[HSE06] BaTi4O9 [Pmmn]: V/N = 12.4 A^3/atom
[r²SCAN] Al₂GeTe [I-42d]: formation energy from the elements = -0.27 eV/atom
[an optimally tuned hybrid] BeSiP2 [I-42d]: calculated electronic band gap = 1.99 eV
[r2SCAN+rVV10] AgNiC₄N₄ [Cmcm]: V/N = 15.8 A^3/atom
[constrained RPA (on r2SCAN's bands without spin)] orthorhombic perovskite VCaO₃, bands: r2scan: U_cRPA (frontier d bands) = 3.3 eV, cRPA Hund's coupling J for the frontier d bands = 0.41 eV, correlation strength U/W of the frontier d bands from constrained RPA = 1.47, interionic electron-transfer cost normalised to the hopping-induced spread of the orbitals = 1.21
[r2SCAN+rVV10] Ga₇ScN₈ [Cm]: calculated electronic band gap = 2.58 eV
[r²SCAN] LaMgTl [P-62m]: shear modulus = 35 GPa, Young's modulus = 85 GPa
[r2SCAN+U] HfNi₁₆Si₁₅O₄₈ [P1]: formation energy from the elements = -2.36 eV/atom
[r²SCAN] Cu₄La₃Ge₄(107) surface [Immm]: surface energy = 1.09 J/m²
[r²SCAN] β-SrGeP₂O₈: formation energy from the elements = -2.55 eV/atom
[r2SCAN+rVV10] IrY₃O [Cmcm]: formation energy from the elements = -1.70 eV/atom
[r²SCAN] InTi₄N(100) surface [Cmcm]: WF = 3.89 eV
[r²SCAN] Cd₄Te₃Se(100) surface [Pmm2]: surface energy = 0.28 J/m²
[r²SCAN] Ru2Ir3 [C2/c] (remark: 52% if the elements aren't told apart): surface area fraction of the dominant form on the equilibrium crystal shape = 19 %
[PBEsol] perovskite NbCaO₃: shear modulus = 79 GPa, Young's modulus = 207 GPa
[r²SCAN] Cu3PSe4 [P-43m]: net spin moment = 0.00 μB per atom